First-principles data

Within DFT-HSE06, tantalum replacing magnesium in magnesium aluminate spinel (Fd3̄m) is found to have a d_min(Ta–O), q = 0 of 1.98 Å, a Ta displacement from the ideal lattice site, charge state 0 of 0.36 Å, a d_min(Ta–O), q = -1 of 1.92 Å, a Ta displacement from the ideal lattice site, charge state -1 of 0.41 Å, a d_min(Ta–O), q = -2 of 1.98 Å and a Ta displacement from the ideal lattice site, charge state -2 of 0.45 Å.